First-principles data

β-carborundum | non-SCC DFTB (tight binding) | E − E(P63mc, form 1): -8.03 meV atom⁻¹
6H-zinc monosulfide (space group #186), initial space group P63mc, form 2 | PBEsol | E − E(P63mc, form 1): -0.10 meV atom⁻¹